Simulation summary

Q: What does BEEF-vdW give for neutral antisite Cu on the Ti sublattice (Cu_Ti) in Cu₄Ti₃Ge₂ (P31m) (cell size N_atoms = 27)?
A: The density of states N(E) averaged over approximately EF ± 0.4 eV is 0.584 states/eV per atom.

Q: What does DFT-LDA give for a neutral Cr vacancy (site 1 of 2) in Sn2Cr3Se8 (C2/m) (26-atom cell)?
A: The density of states N(E) averaged over approximately EF ± 0.4 eV is 0.571 states/eV per atom, the degree of spin polarisation around EF is 50.13 %, the cell spin magnetic moment is 13.1 μ_B and the maximum local spin moment is 2.899 μ_B.

Q: What does optPBE-vdW give for CuNi₃La₂As₄ (P4̄m2)?
A: The density of states N(E) averaged over approximately EF ± 0.4 eV is 0.401 states/eV per atom.

Task: estimate the HSE06+D3(BJ) result for Hf₃Te₂ (I4/mmm).
Answer: density of states N(E) averaged over approximately EF ± 0.4 eV 0.355 states/eV per atom

Task: estimate the DFT (PBEsol) result for TlAgS₂ (C2/m).
Answer: density of states N(E) averaged over approximately EF ± 0.4 eV 0.461 states/eV per atom, polycrystalline shear modulus in the Voigt-Reuss-Hill approximation 20.46 GPa, Young's modulus (Voigt–Reuss–Hill average) 56.44 GPa, isotropic Poisson ratio (VRH) 0.379, polycrystalline longitudinal sound velocity 3.661 km/s and aggregate shear-wave velocity VS 1.614 km/s

Task: estimate the r2SCAN meta-GGA result for a neutral vacant Rh site (Vac_Rh) (5-fold site) in Rh₂CaGe₂ (P4/nmm) (cell size N_atoms = 30).
Answer: density of states N(E) averaged over approximately EF ± 0.4 eV 0.415 states/eV per atom

Q: What does DFT (PBEsol) give for a Pt-for-Ni substitution (Pt_Ni) in Ga₂NiCo₂IrMn₂ (P4̄m2) (1 out of 4)?
A: The density of states N(E) averaged over approximately EF ± 0.4 eV is 0.524 states/eV per atom, the degree of spin polarisation around EF is 35.20 %, the cell spin magnetic moment is 35.74 μ_B and the maximum local spin moment is 3.114 μ_B.

Task: estimate the r2SCAN meta-GGA result for Ir₂TaTi₅ (P4̄m2).
Answer: density of states N(E) averaged over approximately EF ± 0.4 eV 1.090 states/eV per atom

Task: estimate the HSEsol result for a B-for-C substitution (B_C) in AgRuY₂C (P4/mmm) (1 out of 6).
Answer: density of states N(E) averaged over approximately EF ± 0.4 eV 0.397 states/eV per atom

Q: What does r2SCAN meta-GGA give for a neutral vacant B site (Vac_B) in IrFeB (Fdd2) (cell size N_atoms = 24)?
A: The density of states N(E) averaged over approximately EF ± 0.4 eV is 0.521 states/eV per atom, the degree of spin polarisation around EF is -48.37 %, the cell spin magnetic moment is 24.34 μ_B and the maximum local spin moment is 3.167 μ_B.

Task: estimate the BEEF-vdW result for ZnAu₂Pt (P4mm).
Answer: density of states N(E) averaged over approximately EF ± 0.4 eV 0.310 states/eV per atom

Task: estimate the r2SCAN meta-GGA result for Se substituting for Al in NiAs-type AlAs (P63/mmc) (1 in 18).
Answer: density of states N(E) averaged over approximately EF ± 0.4 eV 0.185 states/eV per atom